Simulation summary

- Al3Ag in Pm-3m, (111) surface, 9.3 Å film: PBE+D3 work function φ 4.05 eV
- (11-20) CuPt-ordered GaP0.5As0.5 surface in R3m, 8.0 Å film: LDA VBM depth below vacuum 5.30 eV
- (11-20) In2GaAl2As5 surface in R3m, 4.1 Å film: PBEsol ⟨dNN⟩ 2.461 Å, geometric slab thickness excluding atomic radii 2.895 Å, smallest interatomic separation 2.392 Å
- TiNbS4 in Cmmm, P substituting for S (next to 2 Nb and 1 Ti), 1 in 16: GFN1-xTB (tight binding) density of states N(E) averaged over approximately EF ± 0.4 eV 0.874 states/eV per atom
- Ga5PAs2Sb2 in R3m: PET-OMat-S (machine-learned potential) c44 29.96 GPa, ν_VRH 0.244, calculated Vickers hardness (empirical relation) 5.026 GPa, longitudinal acoustic velocity (polycrystalline average) 4.431 km s⁻¹, polycrystalline transverse sound velocity 2.580 km s⁻¹, Debye temperature (elastic) 288.9 K
- Ta2NbC3 in Immm: PET-MAD-S 1.6 (machine-learned potential) formation energy from the elements -0.73 eV/atom
- Cs2ClI in R-3m, (11-20) surface, 10.0 Å film: LDA conduction band minimum below the vacuum level 1.68 eV
- (010) Be3ZnSTeSe2 surface in Cm, 11.4 Å film: LDA (remark: doubtful: it includes the strain energy of another functional's geometry) E_surf 1.06 J m-2